r2SCAN meta-GGA predicts that LaIrSi₃ (I4mm, tetragonal) has a crystallographic density Dx of 7.60 g/cc, an E_hull (compound itself excluded from the hull) of -60 meV/atom, a cohesion energy of 5.91 eV atom⁻¹ and a D(EF) of 0.31 per eV per atom.
r²SCAN+rVV10 gives Rb₇GaP₈O₂₄ (P1, triclinic) a crystallographic density Dx of 3.39 g/cc, an E_hull (compound itself excluded from the hull) of 54 meV/atom and a cohesion energy of 5.04 eV atom⁻¹.
r²SCAN+U gives V₂W₃O₁₄ (P2/c, monoclinic) a crystallographic density Dx of 5.60 g/cc and an E_hull (compound itself excluded from the hull) of 38 meV/atom.
GGA-PBEsol gives La₄Bi₂Sb (I4̄2d, tetragonal) a crystallographic density Dx of 8.03 g/cc, an E_hull (compound itself excluded from the hull) of 0 meV/atom and a D(EF) of 1.18 per eV per atom.
r²SCAN+U predicts that Mg15CoO16 (P4/mmm) has a crystallographic density Dx of 3.78 g/cc and an E_hull (compound itself excluded from the hull) of 0 meV/atom.
r²SCAN+rVV10 gives K₂HfTe₂Cl (P3̄m1, trigonal) a crystallographic density Dx of 5.02 g/cc, an E_hull (compound itself excluded from the hull) of 34 meV/atom, a cohesion energy of 3.93 eV atom⁻¹ and a D(EF) of 0.35 per eV per atom.
r2SCAN meta-GGA gives Ge₉O₃N₁₀ (P6₃, hexagonal) a crystallographic density Dx of 4.98 g/cc, an E_hull (compound itself excluded from the hull) of 83 meV/atom and a cohesion energy of 4.57 eV atom⁻¹.
r²SCAN+U gives Cu2Pd3O8 (Pmn21) a crystallographic density Dx of 6.67 g/cc and an E_hull (compound itself excluded from the hull) of 43 meV/atom.
r²SCAN+rVV10 predicts that Li₂MgCdBi₂ (P4̄m2, tetragonal) has a crystallographic density Dx of 6.05 g/cc, an E_hull (compound itself excluded from the hull) of 5 meV/atom and a cohesion energy of 2.33 eV atom⁻¹.
r²SCAN+U predicts that tetragonal lead titanate (P4mm, tetragonal) has a crystallographic density Dx of 7.60 g/cc and an E_hull (compound itself excluded from the hull) of -21 meV/atom. Measurements on PbTiO3 (P4mm) find a density of 7.9 g/cm³ (single crystal).
r2SCAN meta-GGA gives W₂SiAs (P6̄m2, hexagonal) a crystallographic density Dx of 12.59 g/cc, a cohesion energy of 5.86 eV atom⁻¹ and a D(EF) of 0.464 per eV per atom.
r2SCAN meta-GGA predicts that Si₇C₈P (F4̄3m, cubic) has a crystallographic density Dx of 3.30 g/cc, an E_hull (compound itself excluded from the hull) of 86 meV/atom, a cohesion energy of 6.24 eV atom⁻¹ and a D(EF) of 0.09 per eV per atom.
r2SCAN meta-GGA gives CaTiO3 (Pbcm) a crystallographic density Dx of 4.03 g/cc, an E_hull (compound itself excluded from the hull) of -23 meV/atom and a cohesion energy of 6.49 eV atom⁻¹. Experiment gives CaTiO3 (Pnma) a density of 4.1 g/cm³ (293 K).
r²SCAN+rVV10 predicts that Al₄As₂S₃ (Imm2, orthorhombic) has a crystallographic density Dx of 2.92 g/cc, an E_hull (compound itself excluded from the hull) of 38 meV/atom and a cohesion energy of 4.30 eV atom⁻¹.
r²SCAN+D4 gives iodyl fluoride (Pca2₁, orthorhombic) a crystallographic density Dx of 4.56 g/cc and an E_hull (compound itself excluded from the hull) of 52 meV/atom.
r2SCAN meta-GGA gives LiLaY2 (R-3m) a crystallographic density Dx of 4.19 g/cc, a cohesion energy of 3.32 eV atom⁻¹ and a D(EF) of 0.921 per eV per atom.